Calculations on phosphorus at the asymmetric Σ9 (111)/(-1-15)[1-10] tilt boundary in face-centered cubic copper (substituting for Cu 1.5 Å from the boundary plane, one solute atom per 1.00 nm²) with r2SCAN (remark: this method missed its lab check) yield a segregation energy from a substitutional site in bulk Cu (negative if bound) of -0.33 eV.